Calculations on an O atom (bonded to 1 In, 1 Ga and 1 Zn; 3.33 Å from the defect) at an O vacancy holding one H (charge -1; as H on metal; the missing O was bonded to 1 In, 1 Ga and 1 Zn; nearest metals Zn at 2.2 Å, Ga at 2.2 Å, In at 2.5 Å, Ga at 2.8 Å and Zn at 3.1 Å) in amorphous indium gallium zinc oxide with an atomic ratio of In:Ga:Zn = 1:4:1 with HSE06 on r2SCAN geometries (remark: such values missed their lab check; a learned potential made the glass; it may ionize in a larger cell; metals trap two of the electrons, and in HSE06 such forms are almost never as stable as charge +1) yield a quadrupole coupling C_Q of ¹⁷O of 4.27 MHz.
Calculations on a substitutional Au impurity at the Mo site in 3R-molybdenum disulphide in R3m, #160 with r2SCAN+rVV10 with HSE06 band edges (remark: spin-orbit coupling matters here, and is left out; less sure for a partly filled d or f shell; a charge may not be stable) yield a transition level above valence band (-1/-2) of 1.24 eV and a transition level below conduction band (-1/-2) of 0.19 eV.